DFT results

DFT-PBE predicts that Ca4Si6BC (No. 146) has a heat of formation of -0.2 eV atom⁻¹.
DFT-PBE predicts that Pt6GeSi5 (Pm) has a heat of formation of -0.6 eV atom⁻¹.
DFT-PBE gives InAlGa2O6 (No. 146) a heat of formation of -2.0 eV atom⁻¹.
Measurements on WK2Br6 (phase not stated) find a formation enthalpy of -1085 kJ/mol, or -1.249 eV/atom (single crystal, 298 K). PET-OMat-S (machine-learned potential) gives WK2Br6 (No. 225) a heat of formation of -1.2 eV atom⁻¹.
DFT-PBEsol predicts that palladium(II) selenide (PdSe) (No. 194) has a heat of formation of -0.3 eV atom⁻¹.
DFT-PBEsol gives TiMoWNiGe8 (Pm) a heat of formation of -0.2 eV atom⁻¹.
In the lab, AlSb (F-43m) shows a formation enthalpy of -12.034 kcal/mol (298 K). DFT-r2SCAN gives aluminum antimonide (AlSb) (No. 216) a heat of formation of -0.3 eV atom⁻¹.
PET-OMat-S (machine-learned potential) gives Sc4GaN5 (C2/m) a heat of formation of -1.6 eV atom⁻¹.
DFT-PBEsol predicts that Ta2CSe (No. 44) has a heat of formation of -0.4 eV atom⁻¹.
DFT-PBEsol gives ZnCdO2 (No. 123) a heat of formation of -1.1 eV atom⁻¹.
MACE-MPA-0 (machine-learned potential) gives Ta3As2P (No. 44) a heat of formation of -0.6 eV atom⁻¹.
DFT-PBE gives Ga2ScAlO6 (P1) (remark: doubtful: it includes the strain energy of another functional's geometry) a heat of formation of -2.5 eV atom⁻¹.